Calculations on cubic MnHfF6 [Fm-3m] with DD-r2SCANH yield a computed energy band gap of 9.7 eV.
With HSE06 hybrid DFT, we obtain for trigonal Sc3Sb2Se [P-3m1] a computed energy band gap of 0.0 eV.
With WC, we obtain for orthorhombic AuGaSSe [I212121] (remark: doubtful: the gap is so narrow that the bands may be crossed or inverted) a computed energy band gap of 0.0 eV.
With r2SCAN meta-GGA, we obtain for tetragonal ordered Sr0.5Ca0.5O [P4/mmm] (external pressure of 2 GPa) a computed energy band gap of 3.8 eV.
With HSE06 hybrid DFT, we obtain for monoclinic CaCd2Ga2N4 [Cm] (using the CaMg2Ga2N4 cell parameters) a computed energy band gap of 1.7 eV.
With B3PW91, we obtain for Li2PtO2 [Immm] a computed energy band gap of 3.7 eV.
Calculations on monoclinic BAl2N3 [Cc] (biaxially strained by +2% in the (100) plane, cell otherwise fixed) with vdW-DF-cx yield a computed energy band gap of 2.9 eV.
Calculations on cubic Zn6ZrO8 [Fm-3m] with DFT (PBEsol) yield a computed energy band gap of 1.1 eV.
With HSE06 hybrid DFT, we obtain for triclinic ordered Zn0.25Cd0.75Sb2 [P1] a computed energy band gap of 1.1 eV.
With r2SCAN+D3(BJ)-ATM, we obtain for rhombohedral KRb2Cu3As2 [R-3m] a computed energy band gap of 1.6 eV.
Calculations on BeCdO2 [I-42d] (at 6 GPa) with PBEsol+D3(BJ)-ATM yield a computed energy band gap of 1.6 eV.
With r2SCAN-L, we obtain for tetragonal ZrVAg [P4/nmm] (external pressure of 5 GPa) a computed energy band gap of 0.0 eV.